First-principles data

Compound  System  Functional  Remark  Result
reconstructed F-terminated a-SiO2 surface  one impact of a neutral 50 eV Ar atom, incident at 30° from the normal, on a line that passes 1.22 Å from F at the top and 0.88 Å from O 3.1 Å below the top, slab at 0 K, depths below the host's highest atom, negative above it  r²SCAN molecular dynamics  one trajectory, not a mean; a learned potential made the glass  distance from the projectile to its nearest atom (at 199 fs) 3.76 Å
Si(100)-2×1 fully covered by Cl-Si-Si-Cl dimers  one impact of a neutral 25 eV He atom, vertical incidence, aimed 0.1 Å from the highest Si, line passing 0.75 Å from an Cl at z = +1.9 Å and 0.10 Å from an Si at z = 0 (z up from the top), slab 0 K, depth below the host's top atom, negative above  r²SCAN molecular dynamics  one trajectory, not a mean  distance from the projectile to its nearest atom (at 13.4 fs) 1.55 Å; distance from the projectile to its nearest atom (at 15.9 fs) 1.24 Å; distance from the projectile to its nearest atom (at 26.3 fs) 1.33 Å; distance from the projectile to its nearest atom (at 29.4 fs) 0.93 Å; distance from the projectile to its nearest atom (at 38.7 fs) 2.12 Å; distance from the projectile to its nearest atom (at 49.1 fs) 1.42 Å
amorphous Al2O3 with no surface termination  one impact of a neutral 15 eV Ar atom, incident normally, aim point 0.1 Å from the uppermost atom, O, path passing top-level O at 0.10 Å and Al 0.5 Å below the top at 1.49 Å, slab at 0 K, depth is distance below the host's highest atom, negative above it  r²SCAN molecular dynamics  one trajectory, not a mean; a learned potential made the glass  distance from the projectile to its nearest atom (at 1.3 fs) 3.34 Å; distance from the projectile to its nearest atom (at 8.9 fs) 2.69 Å; distance from the projectile to its nearest atom (at 16.7 fs) 2.08 Å; distance from the projectile to its nearest atom (at 23.8 fs) 1.78 Å; distance from the projectile to its nearest atom (at 27.8 fs) 1.84 Å; distance from the projectile to its nearest atom (at 56.1 fs) 2.27 Å
bare TiN(100)  one impact of a neutral 25 eV Ar atom, incident along the normal, aimed at a point 0.1 Å from the highest Ti atom, on a line that passes 0.10 Å from Ti 0.2 Å below the top and 0.10 Å from N 2.2 Å below the top, slab at 0 K, depths below the host's highest atom, negative above it  r²SCAN molecular dynamics  one trajectory, not a mean  distance from the projectile to its nearest atom (at 46.1 fs) 2.67 Å; distance from the projectile to its nearest atom (at 63.2 fs) 3.11 Å; distance from the projectile to its nearest atom (at 81.1 fs) 3.37 Å; distance from the projectile to its nearest atom (at 97.6 fs) 3.59 Å; distance from the projectile to its nearest atom (at 114.8 fs) 3.77 Å; distance from the projectile to its nearest atom (at 131.7 fs) 4.19 Å
bare MgO(100)  one impact of a neutral 35 eV Ar atom, incident along the normal, aimed at a point 0.1 Å from the highest atom, which is O, on a line that passes 0.09 Å from O at the top and 0.10 Å from Mg 2.1 Å below the top, slab at 0 K, depths below the host's highest atom, negative above it  r²SCAN molecular dynamics  one trajectory, not a mean  distance from the projectile to its nearest atom (at 1 fs) 3.52 Å; distance from the projectile to its nearest atom (at 6 fs) 2.87 Å; distance from the projectile to its nearest atom (at 11 fs) 2.23 Å; distance from the projectile to its nearest atom (at 16.3 fs) 1.68 Å; distance from the projectile to its nearest atom (at 19.9 fs) 1.51 Å; distance from the projectile to its nearest atom (at 23.9 fs) 1.61 Å
bare W(100)  one impact of a neutral 25 eV He atom, incident along the normal, on a line that passes 1.86 Å from W at the top and 1.91 Å from W at the top, slab at 0 K, depths below the host's highest atom, negative above it  r²SCAN molecular dynamics  one trajectory, not a mean  distance from the projectile to its nearest atom (at 12.3 fs) 1.20 Å; distance from the projectile to its nearest atom (at 14.8 fs) 1.49 Å; distance from the projectile to its nearest atom (at 38.7 fs) 1.04 Å; distance from the projectile to its nearest atom (at 49.2 fs) 1.24 Å; distance from the projectile to its nearest atom (at 91.6 fs) 1.37 Å; distance from the projectile to its nearest atom (at 149.1 fs) 1.42 Å
single-layer WSe2  one impact of a neutral 25 eV Xe atom, 0° incidence, targeted 0.1 Å from the highest W, straight-line path 1.84 Å from one top-layer Se atom and 1.87 Å from another, 0 K slab, z positive into the surface from the host's highest atom  r²SCAN molecular dynamics  one trajectory, not a mean  distance from the projectile to its nearest atom (at 1.3 fs) 4.24 Å; distance from the projectile to its nearest atom (at 11.6 fs) 3.69 Å; distance from the projectile to its nearest atom (at 22.3 fs) 3.15 Å; distance from the projectile to its nearest atom (at 33.5 fs) 2.67 Å; distance from the projectile to its nearest atom (at 46.2 fs) 2.35 Å; distance from the projectile to its nearest atom (at 52.7 fs) 2.31 Å